Computed values

rVV10 predicts that Se4SnTa [#12] has a bulk modulus of 36 GPa.
HSE06 predicts that Ge substituting for In in In2Al3P5 [C2] (1 in 6) (remark: doubtful: it includes the strain energy of another functional's geometry) has a substitution energy of 1.68 eV.
PBEsol gives Fe3Mn2Ni2Pd3 [#99] (remark: not the ground state) a transverse speed of sound in a polycrystal of 2.853 km/s and an elastic Debye temperature of 407.7 K.
AM05 gives neutral antisite In on the Mn sublattice (InMn) (next to 4 Co and 4 Mn) in CoInMn2 [#216] (32-atom supercell, referenced to the pure elements) (remark: doubtful: it includes the strain energy of another functional's geometry) a defect formation energy of 0.78 eV.